At the HSE06 level, a sheet of Sn3GeS4 (remark: doubtful: it includes the strain energy of another functional's geometry) shows a mixing energy relative to isostructural GeS and SnS sheets of 3.719 meV atom⁻¹.